{"formula": "Sb for Si in plane 3 (site 3, with 4 Si as neighbours) at a contact of amorphous Ni0.50Si0.50 on Si, sample 4", "xc": "a tunnelling model on r2SCAN (VASP, unrelaxed)", "log₁₀(ρc in Ω·cm²)": -9.42}
{"formula": "O on the Ru(0001)-supported Rh monolayer with an interlayer of Os (slab strained by +3%)", "xc": "HSE06 (VASP, k points: 12)", "oxygen adsorption energy (θ = 1/4 ML) [eV]": -1.80, "work function shift at 1/4 ML coverage [eV]": 0.79}
{"formula": "Σ7(123) grain boundary in Ir (structure 2) with P at interstitial site 3", "xc": "r²SCAN", "excess volume Vex [Å]": 0.617, "specific resistance γR [fΩ m²]": 0.707}
{"formula": "P in a void on the film side of the a-Zr0.50Si0.50/Si interface (sample 2, site 2, coordinated by 3 Zr and 3 Si)", "xc": "a tunnelling model on r2SCAN (VASP, relaxed)", "log₁₀(ρc in Ω·cm²)": -9.03}
{"formula": "a-Ti0.33(Si,Ge)0.67/Si0.5Ge0.5 (contact sample 4, dopant: Se on Ge, plane 4, site 3, NN: 1 Ge, 3 Si)", "xc": "r²SCAN", "dopant-induced volume change [Å^3]": 5.04, "energy remaining after the dopant is removed [eV]": 0.00079, "magnitude of the volume change remaining once the dopant is removed [Å^3]": 0.21}
{"formula": "Si hopping along N(for Si³⁺)-O-Si⁴⁺ at a Si(110)/SiO2 interface, model A (across 1: Si-O-Si 125°) at -0.1% strain", "xc": "HSE06 (VASP, on relaxed structures, mesh: 3)", "energy barrier for the hop [eV]": 4.09}
{"formula": "Cu Σ5(310) STGB", "xc": "r2SCAN (VASP, on a learned potential's structure, coarse mesh)", "specific grain-boundary energy [J/m2]": 0.97}
{"formula": "substitutional S on Si site 3 (4 Si neighbours) in plane 3 of the a-Ti0.50(Si,Ge)0.50/Si0.5Ge0.5 interface (wide sample 6)", "xc": "HSE06 + SOC", "E_seg relative to the bulk [eV]": -0.97, "ΦBn shift [eV]": -0.398}